Formula	System	Functional	Remark	Smallest bond length d(Ir–Ir) [Å]	Maximum bond distance r_max(Ir–Ir) [Å]	Surface–adsorbate Ir–C bond length [Å]	Surface–adsorbate Ir–Co bond length [Å]
bare Ir(111)	surface Ir atom (bonded to 9 Ir, and to C and Co of the adsorbate; 0.1 Å above the adsorbate-free surface's top heavy atom) beside the adsorbed product of the step CCTBA → CO* + C11H10Co2O5* (CCTBA dissociates at its Co-C bond), coverage 0.98 per nm²	r²SCAN+rVV10	the product may have lower forms	2.73	2.81	2.09	2.73